DFT results

## MnAu4Zn3 (P4/mmm)
r2SCAN meta-GGA results
ΔHf: -0.25 eV/atom